Simulation summary

We ran transition-state theory on HSE06-D3(BJ)//r2SCAN+rVV10 on dimethylbis(methylcyclopentadienyl)hafnium adsorbed on a full inhibitor layer of aniline (bound by aniline + OH* → C6H6N* + H2O; 4.2 per nm²), less one molecule per cell, on amorphous HfO2 with 6.7 OH per nm² (1.19 nm² cell) (remark: not checked against measurements; one patch of a glass that a learned potential made; with estimated vibrations) and found that its Arrhenius activation energy of molecular desorption (250 °C) is 0.79 eV, its log10 of the rate constant of molecular desorption in s⁻¹ (150 °C) is 8.9, its log10 of the rate constant of molecular desorption in s⁻¹ (250 °C) is 10.8 and its log10 of the rate constant of molecular desorption in s⁻¹ (350 °C) is 12.0. We ran transition-state theory on r2SCAN+rVV10 on the reaction MoCp2H2 → C10H11Mo* + H* (by C-H scission; MoCp2H2 = bis(cyclopentadienyl)dihydridomolybdenum) on clean ruthenium (0001) surface (supercell area 1.01 nm², p_gas = 10 Pa) (remark: this method missed its lab check on sticking probabilities; assumes that the H is carried off; crowded by its periodic images; the adsorbed molecule has a nearly broken bond) and found that its log10 of the net rate per site in s⁻¹, ignoring competing reactions (150 °C) is 3.9, its log10 of the net rate per site in s⁻¹, ignoring competing reactions (250 °C) is 4.2, its log10 of the net rate per site in s⁻¹, ignoring competing reactions (350 °C) is 4.1 and its log10 of the net rate per site in s⁻¹, ignoring competing reactions (450 °C) is 4.1. When a hydrogen interstitial defect (Hᵢ) in hexagonal gallium(III) nitride (at the lowest point of the migration energy curve) is calculated with DFT-PBEsol (remark: a rival form or path lies close; not checked against measurements), the relaxation volume (charge +1, Fermi level at the valence band top) is 7.3 Å³ and the relaxation volume (charge +1, Fermi level at the conduction band bottom) is 12.9 Å³. We ran DFT (r2SCAN) on a Zn atom (bonded to 5 O; to 4 O without the defect; 3.99 Å from the defect) at interstitial H (charge -1; as H on metal; nearest metals Ga at 1.6 Å, Zn at 1.9 Å, Zn at 2.3 Å, In at 3.0 Å and Zn at 3.2 Å) in a-In–Ga–Zn–O with cation ratio In:Ga:Zn = 1:1:2 (remark: not checked against measurements; a learned potential made the glass; usually not the lowest form at this charge; includes a lasting rearrangement of the glass; without the cell's charged background, about 0.2 eV higher per unit of positive charge; with the core hole its sign may differ) and found that its initial-state Zn 1s binding-energy shift (relative to its element's mean in the defect-free film) is 0.04 eV and its initial-state Zn 1s binding-energy shift (relative to the same atom without the defect) is -0.12 eV.